Computed values

1. clean (111) facet of Cu, reaction TiBr4 → TiBr3* + Br*, 0.88 nm² surface unit cell: r2SCAN+rVV10 (remark: a structure isn't fully relaxed) dTS(Ti–Br) of the bond cleaved in the reaction 3.02 angstrom, lower bound on the magnitude of the imaginary vibrational frequency at the transition state 49 1/cm, zero-point energy of the transition state less that of the separated reactants -0.01 eV
2. Ti(0001) bearing 0.8 terrace Br per nm², etch step *TiBr2 + *Br → TiBr3(g) (the Ti is an adatom, and takes Br from the terrace), surface unit cell of 1.19 nm²: r2SCAN+rVV10 (remark: other bonds change too; r2SCAN+rVV10's magnetism here may be an artefact) interatomic Ti-Br distance in the activated complex (bond made by the reaction) 3.39 angstrom, Ti–Br separation at the saddle point (shortest of 3 bonds broken in the reaction) 2.65 angstrom, Ti–Br separation at the saddle point (longest of 3 bonds broken in the reaction) 3.80 angstrom, lower bound on ν‡, the imaginary frequency at the saddle point 39 1/cm